With r²SCAN with HSE06 band edges, we obtain for Zr on the Ga site (Zr_Ga) in α-gallium(III) oxide (space group R3̄c, rhombohedral) (under the most favourable growth conditions for the dopant, Δμ_Zr = -4.57 eV and Δμ_Ga = -0.17 eV relative to the elemental phases) (remark: not checked against measurements) a formation energy with Fermi level at valence band top (charge +1) of -2.41 eV and a formation energy with Fermi level in mid gap of -0.09 eV.
With r²SCAN with HSE06 band edges + a hydrogenic model with r²SCAN's band mass, we obtain for the Ru interstitial (Ruᵢ) in β-molybdenum disilicide (best-case growth conditions for incorporation, μ_Ru = -0.83 eV with the elemental standard state as zero) (remark: an unsure finite-size correction; a lower state may be missing; not checked against measurements) a formation energy with Fermi level at valence band top (charge 0) of 6.03 eV and a formation energy with Fermi level at valence band top (charge -1) of 6.03 eV.
With r²SCAN with HSE06 band edges, we obtain for Ta on the In site (Ta_In) in wurtzite indium(III) nitride (space group P6₃mc, hexagonal) (Δμ_Ta = -3.05 eV, Δμ_In = 0 eV, relative to the elemental phases) (remark: an unsure finite-size correction; not checked against measurements) a formation energy with Fermi level at valence band top (charge +2) of -2.65 eV and a formation energy with Fermi level in mid gap of -1.97 eV.
With r²SCAN with HSE06 band edges, we obtain for the C interstitial (Cᵢ) in fluorite calcium fluoride (best-case growth conditions for incorporation, μ_C = 0 eV with the elemental standard state as zero) (remark: a lower state may be missing; the guest may have taken a host atom's site; an unsure finite-size correction; not checked against measurements) a formation energy with Fermi level at valence band top (charge +4) of -5.41 eV.
Calculations on the W interstitial (Wᵢ) in CuAu-I AlAs₂Ga (ordered alloy, under the most favorable growth conditions for the defect, Δμ_W = 0 eV relative to the elemental phase) with r²SCAN with HSE06 band edges (remark: a lower state may be missing; not checked against measurements) yield a formation energy with Fermi level at valence band top (charge +2) of 3.27 eV, a formation energy with Fermi level at valence band top (charge +1) of 3.70 eV, a formation energy with Fermi level at valence band top (charge 0) of 4.62 eV and a formation energy with Fermi level in mid gap of 4.62 eV.
With r²SCAN with HSE06 band edges, we obtain for the Na interstitial (Naᵢ) in rhombohedral aluminium fluoride (best-case growth conditions for incorporation, μ_Na = -1.04 eV with the elemental standard state as zero) (remark: a lower state may be missing; not checked against measurements) a formation energy with Fermi level at valence band top (charge +1) of -6.37 eV and a formation energy with Fermi level in mid gap of -1.11 eV.
With r²SCAN+rVV10 with HSE06 band edges, we obtain for the Ti interstitial (Tiᵢ) in zinc blende indium(III) antimonide (best-case growth conditions for incorporation, μ_Ti = -0.82 eV with the elemental standard state as zero) (remark: an unsure finite-size correction; a lower state may be missing; not checked against measurements) a formation energy with Fermi level at valence band top (charge +3) of 1.39 eV, a formation energy with Fermi level at valence band top (charge +2) of 1.39 eV, a formation energy with Fermi level at valence band top (charge +1) of 1.61 eV and a formation energy with Fermi level in mid gap of 1.75 eV.
With r²SCAN+rVV10 with HSE06 band edges, we obtain for Fe on the B site (Fe_B) in hexagonal boron nitride (under the most favourable growth conditions for the dopant, Δμ_Fe = 0 eV and Δμ_B = -1.77 eV relative to the elemental phases) (remark: not converged with the cell's size; not checked against measurements) a formation energy with Fermi level at valence band top (charge +1) of 2.87 eV, a formation energy with Fermi level at valence band top (charge 0) of 4.14 eV, a formation energy with Fermi level at valence band top (charge -1) of 7.94 eV, a formation energy with Fermi level at valence band top (charge -2) of 12.81 eV and a formation energy with Fermi level in mid gap of 4.14 eV.